Formula; Space group; Functional; Phonon contribution to the Helmholtz free energy (T = 50 K) [meV per atom]; Phonon contribution to the Helmholtz free energy (T = 100 K) [meV per atom]; Phonon contribution to the Helmholtz free energy (T = 200 K) [meV per atom]; Phonon contribution to the Helmholtz free energy (T = 298 K) [meV per atom]; Phonon contribution to the Helmholtz free energy (T = 600 K) [meV per atom]; Phonon contribution to the Helmholtz free energy (T = 1000 K) [meV per atom]
ordered Cs0.5Li0.5Cl; P4/nmm, No. 129; r2SCAN+rVV10; 26; 20; -4; -39; -191; -452
Cu2Li2TeO6; C2/m, No. 12; r2SCAN; 67; 66; 57; 42; -42; -208
K3PS4; Pnma, No. 62; r2SCAN+rVV10; 37; 33; 13; -17; -150; -385
SrSnIrO6; P-31c; r2SCAN; 66; 63; 53; 35; -56; -231
PdF5; C2/c, No. 15; r2SCAN+rVV10; 58; 56; 44; 23; -77; -266
y-Y2Si2O7; -; r2SCAN; 84; 83; 76; 62; -13; -165
Cu2HgSiTe2Se2; C2; r2SCAN+rVV10; 26; 20; -6; -42; -196; -461
V-phase Ni4Nb4Si7; -; r2SCAN; 48; 46; 35; 16; -85; -277
GeSb4S7; P21/m, No. 11; r2SCAN+rVV10; 31; 26; 5; -27; -167; -413
tetragonal rutile VO2; -; r2SCAN+U; 71; 70; 64; 50; -26; -182
PdSeO3; Pnma; r2SCAN; 66; 64; 53; 34; -59; -237
SnCrO4; C2/m, No. 12; r2SCAN+U; 74; 73; 67; 54; -21; -175
WSnCu6Se8; F-43m, No. 216; r2SCAN; 27; 22; 0.0; -33; -179; -431
Pt2Ca5; C2/c, No. 15; r2SCAN; 22; 16; -9; -46; -203; -472
ZrPbO3; P21/c, No. 14; r2SCAN; 53; 50; 36; 13; -94; -293
Ba3V2O18P4; P-1, No. 2; r2SCAN; 85; 83; 73; 56; -27; -190
NaNiH3; Pm-3m; r2SCAN; 130; 129; 123; 113; 58; -60
AlCa3P3; Pnma, No. 62; r2SCAN; 41; 39; 25; 2; -110; -318
Li6ZnO4; P42/nmc; r2SCAN; 76; 76; 71; 59; -10; -156
AgCuNiF6; P-31c; r2SCAN+U; 47; 45; 32; 9; -99; -300
K2SiS3; C2/m, No. 12; r2SCAN+rVV10; 39; 34; 15; -14; -145; -376
ordered CdTe0.5Se0.5; P-4m2, No. 115; r2SCAN+rVV10; 19; 11; -19; -61; -233; -521
SnNiSc; Pnma, No. 62; r2SCAN; 29; 25; 6; -25; -162; -403
KLaFe(CN)6; P-31c; r2SCAN; 101; 98; 87; 68; -23; -193